DFT results

[HSE06] C15 NbCo2 [#227], (001)-plane biaxial strain: +3%: electronic DOS in a window of about ±0.2 eV centered on the Fermi energy = 0.909 states/eV per atom, E(ε) − E(0) = 27.07 meV per atom, average in-plane stress (tensile positive) = 11.34 GPa
[PET-MAD-S 1.6 (machine-learned potential)] KAuBr2 [#194]: mean atomic volume = 43.2 Å3/atom
[PBEsol] Rh3Cd2Sb [#164], cell parameters taken from Rh3Zn2Sb: lowest zone-centre optic mode frequency (negative when imaginary) = 112.6 cm^-1
[r2SCAN+D3(BJ)] ZrPtSe2Te2 [#156], -0.75% [11-20] uniaxial strain (remark: without LO-TO splitting): highest-frequency Γ mode without LO–TO splitting = 244 cm^-1
[DD-RSH-CAM] Y2ScInN4 [#139], under 3 GPa: theoretical minimum direct band gap = 1.601 eV
[PBEsol+SOC] Fe5As [#65]: electronic DOS in a window of about ±0.2 eV centered on the Fermi energy = 0.873 states/eV per atom, max. atomic spin moment m_s = 2.303 μ_B, maximum absolute site-resolved orbital moment m_orb = 0.048 μ_B
[r²SCAN] ZnCuSb2 [#38]: electron-phonon coupling constant λ = 0.519, electron mean free path at 300 K = 7.845 nm
[rSCAN] BaInSb [#156]: CBM effective mass = 0.32 m0
[LDA] Sc2Cd [P63/mmc]: theoretical energy gap = 0.00 eV
[r²SCAN] LaZnGe [#191]: electronic DOS in a window of about ±0.2 eV centered on the Fermi energy = 0.643 states/eV per atom, free-carrier plasma energy averaged over all directions = 3.836 eV, ω_p (basal plane) = 3.864 eV, bare c-axis plasma frequency ω_p,c = 3.780 eV, orientationally averaged ρλ figure of merit = 16.41 10⁻¹⁶ Ω m², resistivity–mean free path product in the basal plane = 16.67 10⁻¹⁶ Ω m²
[r²SCAN] zincblende BeTe: Tr(κ_L)/3 at 300 K = 78.48 W/(m K), average lattice thermal conductivity of the isotopically pure crystal at 300 K = 157.9 W/(m K)
[PBEsol] Ir2NiCoAl4 [#65]: bulk modulus B = 213 GPa
[r2SCAN+D4] Te2SeSO8 [#8]: heat of formation = -1.02 eV per atom
[r²SCAN] Mg2CdHgTe4 [#156]: mean atomic volume = 34.6 Å3/atom
[GW (G0W0 from PBE)] TaReS3Te [#156]: theoretical energy gap = 0.00 eV
[MACE-MPA-0 (machine-learned potential)] MgSeO4 [#82]: Hill-averaged shear modulus G_H = 8.02 GPa, Hill Young's modulus E_H = 20.25 GPa, elastic constant C11 = 28.69 GPa, elastic constant C12 = 0.11 GPa, elastic constant C13 = 11.39 GPa, elastic constant C33 = 26.92 GPa